First-principles data

ordered Mg0.5Zn0.5Co2B2(010) slab in #13, slab: large | RPBE | DFT-RPBE adsorption energy E_ads of C: 2.73 eV | DFT-RPBE adsorption energy E_ads of O: -0.67 eV | RPBE adsorption energy difference E_ads(C) − E_ads(O): 3.40 eV
GaBAs2 in Pna21, (210) surface | r²SCAN | surface energy per unit area: 0.8 J/m2
PtNi2V2 in #71 | r²SCAN | shear modulus: 102 GPa | Young's modulus: 261 GPa
RhCu2SiTe4 in #121 | HSE06 | mean atomic volume: 26 Å^3/atom
GaRu2Er3Ge2 in #36 | r²SCAN | formation enthalpy: -0.8 eV atom⁻¹
TaThN3 in #221 | HSE06 | calculated band gap: 0.9 eV
V5B6 in I41/amd | r²SCAN | mean atomic volume: 9 Å^3/atom
Fe3MnGeAs3(10-1) slab in #6, slab: large | RPBE | DFT-RPBE adsorption energy E_ads of H: -0.14 eV | DFT-RPBE adsorption energy E_ads of S: -0.95 eV | RPBE adsorption energy difference E_ads(H) − E_ads(S): 0.82 eV
CdAg2SiSe2S2 in #5 | HSE06 | calculated minimum vertical gap between the valence and conduction bands: 1.84 eV | calculated electronic band gap Eg with SOC included: 1.68 eV | density: 4.98 g cm⁻³ | energy relative to the most stable decomposition products: 33 meV atom⁻¹
Eu2Sr21O24 in #10, elements: metals | r²SCAN | minimum site-exchange energy of two unlike atoms: 0.18 eV
OsTa2 in #139 | r²SCAN | mean atomic volume: 17 Å^3/atom
Ca25NiS24 in Immm, neutral S vacancy | r²SCAN | change in total supercell magnetisation on introducing a vacancy: 0.00 Bohr magnetons